Simulation summary

compound	symmetry	method	heat of formation [eV atom⁻¹]
CoFe<sub>3</sub>LuY	R3m, No. 160	r2SCAN meta-GGA	-0.1
O<sub>8</sub>P<sub>3</sub>Rb	P1, No. 1	r2SCAN meta-GGA	-2.2
Al<sub>6</sub>Ca<sub>2</sub>Na	P-3m1, No. 164	r2SCAN meta-GGA	-0.2
MnNbF6	P-1	r2SCAN+U	-3.2
EuMgF4	Cmc21	r2SCAN meta-GGA	-3.9
Fe<sub>4</sub>PRh	P-3m1, No. 164	r2SCAN meta-GGA	-0.2
Mn2VO4	Imma	r2SCAN+U	-2.2
F<sub>4</sub>Na<sub>2</sub>Ni	Cm, No. 8	r2SCAN+rVV10	-2.6